First-principles data

Within r2SCAN+U, pyrochlore V2Lu2O7 is found to have an E-modulus of 263 GPa.
AgCuHgGeTe4 in I-4 was studied in r²SCAN, where its E-modulus equals 48 GPa.
LaCu3Cr4O12 in Im-3 was studied in r2SCAN+U, where its E-modulus equals 313 GPa.